Calculated properties

With r2SCAN meta-GGA, we obtain for an YRhAl$_{4}$Ge$_{2}$(11$\bar{2}$0) slab in R$\bar{3}$m, rhombohedral (8.2 Å thick film) a surface energy of 1.34 J/m². Calculations on a TiSn$_{2}$(010) slab in Fddd, orthorhombic (4.8 Å thick film) with PET-OMAD-S (machine-learned potential) yield a surface energy of 1.05 J/m². With DFT (PBEsol), we obtain for a Ba$_{2}$SrFeO$_{6}$(100) slab in I4/m, tetragonal (5.9 Å thick film) a surface energy of 0.79 J/m². Calculations on a HfTiNi$_{2}$(010) slab in P2$_{1}$/m, monoclinic (9.9 Å thick film) with MACE-MPA-0 (machine-learned potential) yield a surface energy of 1.90 J/m². Calculations on the (10-10) surface of BaPdAg2 in R-3m (8.0 Å film) with rev-vdW-DF2 (remark: doubtful: it includes the strain energy of another functional's geometry) yield a surface energy of 0.83 J/m². Calculations on a Ni$_{3}$C(11$\bar{2}$0) slab in P6$_{3}$22, hexagonal (4.5 Å thick film) with PET-OMat-S (machine-learned potential) yield a surface energy of 2.21 J/m². Calculations on the (100) surface of alpha-cristobalite GeO2 in P41212 (10.0 Å film) with PET-OMAD-S+D3(BJ) (machine-learned potential) yield a surface energy of 0.64 J/m². With PET-MAD-S 1.6 (machine-learned potential), we obtain for a FrRb$_{4}$H$_{5}$(100) slab in Immm, orthorhombic (6.4 Å thick film) a surface energy of 0.28 J/m². Calculations on the (110) surface of V3Cr5 in P4/mmm (4.0 Å film) with HSE06 hybrid DFT (remark: doubtful: it includes the strain energy of another functional's geometry) yield a surface energy of 3.48 J/m². Calculations on a LaIrGa$_{3}$(100) slab in I4mm, tetragonal (8.6 Å thick film) with DFT (PBEsol) yield a surface energy of 1.24 J/m². Calculations on the (11-20) surface of SrMgZn2Ge2 in P-3m1 (10.7 Å film) with PET-OMat-S (machine-learned potential) yield a surface energy of 0.54 J/m². With WC, we obtain for a ZrCoGe(100) slab in P4/nmm, tetragonal (5.7 Å thick film) (remark: doubtful: it includes the strain energy of another functional's geometry) a surface energy of 2.37 J/m². With DFT (PBEsol), we obtain for the (110) surface of CoNi3Cu2 in P4mm (7.0 Å film) a surface energy of 2.45 J/m². With SOGGA, we obtain for a Cu$_{4}$Zn$_{3}$Al$_{2}$(10$\bar{1}$0) slab in P$\bar{3}$m1, trigonal (14.3 Å thick film) (remark: doubtful: it includes the strain energy of another functional's geometry) a surface energy of 1.39 J/m². With r2SCAN meta-GGA, we obtain for the (110) surface of Hf2Pt2GaBi in I-42d (6.7 Å film) a surface energy of 1.72 J/m². With DFT (PBEsol), we obtain for a BaCaPb(101) slab in P4/nmm, tetragonal (8.9 Å thick film) a surface energy of 0.78 J/m². With r2SCAN meta-GGA, we obtain for the (10-10) surface of Nb2C in P-3m1 (10.8 Å film) (remark: doubtful: it includes the strain energy of another functional's geometry) a surface energy of 3.23 J/m². Calculations on an Ir$_{2}$Rh$_{7}$(11$\bar{2}$0) slab in P$\bar{3}$1m, trigonal (7.0 Å thick film) with DFT-LDA (remark: doubtful: it includes the strain energy of another functional's geometry) yield a surface energy of 3.21 J/m². Calculations on the (10-10) surface of Ca4RhAg3 in R-3m (5.8 Å film) with HSE06 hybrid DFT (remark: doubtful: it includes the strain energy of another functional's geometry) yield a surface energy of 0.66 J/m². Calculations on an IrSb$_{2}$(010) slab in P2$_{1}$/c, monoclinic (13.1 Å thick film) with TPSS (remark: doubtful: it includes the strain energy of another functional's geometry) yield a surface energy of 1.15 J/m². With PET-OMAD-S (machine-learned potential), we obtain for a Hf$_{5}$N$_{4}$(001) slab in I4/m, tetragonal (9.1 Å thick film) a surface energy of 1.54 J/m². With HSE06 hybrid DFT, we obtain for a Sc$_{3}$TiIr$_{4}$(110) slab in P4/mmm, tetragonal (6.6 Å thick film) (remark: doubtful: it includes the strain energy of another functional's geometry) a surface energy of 2.15 J/m². Calculations on the (100) surface of MoNi4 in I4/m (5.7 Å film) with r2SCAN meta-GGA yield a surface energy of 3.12 J/m². With HSE06 hybrid DFT, we obtain for a Ba$_{2}$Mg$_{6}$Sn$_{3}$(10$\bar{1}$0) slab in P$\bar{6}$2m, hexagonal (15.1 Å thick film) (remark: doubtful: it includes the strain energy of another functional's geometry) a surface energy of 0.56 J/m². With MS-PBEl, we obtain for an Ir$_{5}$Pt(110) slab in P4/mmm, tetragonal (7.7 Å thick film) (remark: doubtful: it includes the strain energy of another functional's geometry) a surface energy of 3.10 J/m². Calculations on the (001) surface plane of barium hexafluorostannate (BaSnF₆) in Fm3̄m, #225 (4.5 Å film) with DFT (PBEsol) yield a surface energy of 0.26 J/m². Calculations on the (11-20) surface of MgZnGa in P-6m2 (13.0 Å film) with HSE06 hybrid DFT (remark: doubtful: it includes the strain energy of another functional's geometry) yield a surface energy of 0.80 J/m². With r2SCAN meta-GGA, we obtain for an YRe$_{4}$Si$_{2}$(001) slab in P4$_{2}$/mnm, tetragonal (6.2 Å thick film) a surface energy of 3.00 J/m². Calculations on a Ni$_{6}$SnTeSe(100) slab in I4mm, tetragonal (5.6 Å thick film) with HSE06 hybrid DFT (remark: doubtful: it includes the strain energy of another functional's geometry) yield a surface energy of 0.92 J/m². With MACE-MPA-0 (machine-learned potential), we obtain for a Cr$_{2}$CoC(010) slab in Pnma, orthorhombic (9.7 Å thick film) a surface energy of 3.07 J/m². With DFT (PBEsol), we obtain for a MgCd$_{3}$STe$_{3}$(11$\bar{2}$0) slab in R3m, rhombohedral (8.9 Å thick film) a surface energy of 0.26 J/m². Calculations on the (001) surface of Ag2CuIn4 in C2/m (16.2 Å film) with r2SCAN meta-GGA yield a surface energy of 0.68 J/m².